Computed values

Task: estimate the r²SCAN result for tetragonal ZrNb₂Al₄ (I4/mmm, #139).
Answer: shear modulus G 94 GPa and Young modulus 230 GPa

Q: What does r²SCAN give for Mn6Rh5Al (Cmmm)?
A: The shear modulus G is 89 GPa and the Young modulus is 225 GPa.

Task: estimate the r²SCAN result for orthorhombic Nb₅Ir₇ (Pmm2, #25).
Answer: shear modulus G 104 GPa and Young modulus 277 GPa

Q: What does r²SCAN give for hexagonal Hf₅Al₃N (P6₃/mcm, #193)?
A: The shear modulus G is 91 GPa and the Young modulus is 224 GPa.

Q: What does r²SCAN give for Y6ZnBi2 (P-62m)?
A: The shear modulus G is 33 GPa and the Young modulus is 84 GPa.

Task: estimate the r2SCAN+U result for tetragonal Ca₁₅Cu₁₆MnO₃₂ (I4/mmm, #139).
Answer: shear modulus G 67 GPa and Young modulus 172 GPa

Task: estimate the r²SCAN result for Er3GaS6 (Cmc21).
Answer: shear modulus G 35 GPa and Young modulus 91 GPa

Task: estimate the r²SCAN result for brannerite-type magnesium metavanadate (C2/m, #12).
Answer: shear modulus G 39 GPa and Young modulus 96 GPa

Q: What does r2SCAN+rVV10 give for tetragonal AgZn₂InS₄ (I-42m, #121)?
A: The shear modulus G is 22 GPa and the Young modulus is 61 GPa.

Q: What does r²SCAN give for orthorhombic LaCu₅Si₃ (Pnma, #62)?
A: The shear modulus G is 62 GPa and the Young modulus is 161 GPa.

Q: What does r2SCAN+rVV10 give for tetragonal MgCdZn₂S₄ (I-4, #82)?
A: The shear modulus G is 25 GPa and the Young modulus is 67 GPa.

Q: What does r²SCAN give for monoclinic RuNbO₄ (C2/m, #12)?
A: The shear modulus G is 78 GPa and the Young modulus is 210 GPa.

Q: What does r2SCAN+rVV10 give for monoclinic Au₃In₂₀VSe₃₂ (Cm, #8)?
A: The shear modulus G is 12 GPa and the Young modulus is 31 GPa.

Q: What does r²SCAN give for NaCl-type scandium monoantimonide?
A: The shear modulus G is 41 GPa and the Young modulus is 103 GPa.

Q: What does r2SCAN+rVV10 give for cubic AgCdSb (F-43m, #216)?
A: The shear modulus G is 13 GPa and the Young modulus is 36 GPa.

Q: What does r2SCAN+rVV10 give for tetragonal Pb₃₁MoSe₃₂ (I4/mmm, #139)?
A: The shear modulus G is 26 GPa and the Young modulus is 67 GPa.

Task: estimate the r2SCAN+rVV10 result for cubic K₆HgCl₈ (Fm-3m, #225).
Answer: shear modulus G 9 GPa and Young modulus 24 GPa

Task: estimate the r²SCAN result for monoclinic Co₅O₈ (C2/m, #12).
Answer: shear modulus G 79 GPa and Young modulus 209 GPa

Q: What does r²SCAN give for monoclinic Ni₃RhGe₄ (P2₁/m, #11)?
A: The shear modulus G is 70 GPa and the Young modulus is 183 GPa.

Q: What does r²SCAN give for monoclinic InGa₂P₃ (Cc, #9)?
A: The shear modulus G is 48 GPa and the Young modulus is 120 GPa.

Q: What does r2SCAN+U give for orthorhombic AgTaWO₆ (Ima2, #46)?
A: The shear modulus G is 52 GPa and the Young modulus is 135 GPa.

Q: What does r²SCAN give for trigonal CaMgS₂ (P3m1, #156)?
A: The shear modulus G is 19 GPa and the Young modulus is 50 GPa.

Task: estimate the r²SCAN result for CaCuZnGe2 (I-4m2).
Answer: shear modulus G 47 GPa and Young modulus 117 GPa

Q: What does r²SCAN give for orthorhombic ErCd₃ (Cmcm, #63)?
A: The shear modulus G is 30 GPa and the Young modulus is 78 GPa.